First-principles data

According to r2SCAN meta-GGA, the (101) surface of ScAu2 (I4/mmm) (ending in Au over Sc) has a vacuum work function of 4.66 eV.
According to r2SCAN meta-GGA, the (10-11) surface of K3Nb3O6(BO3)2 (P-62m) (ending in half a plane of NbO over K, from the bulk band edges) has an ionisation energy of 5.72 eV.
At the HSE06 hybrid DFT level, the (010) surface of BiTe2 (C2/m) (ending in BiTe2 over BiTe2, from the bulk band edges) shows an electron affinity χ of 4.32 eV.
At the r2SCAN meta-GGA level, a (101) slab of Y11In6Ge4 (yttrium indium germanide) (I4/mmm) (top layer 2 In, then Y) shows a surface energy γ of 1.27 J m⁻².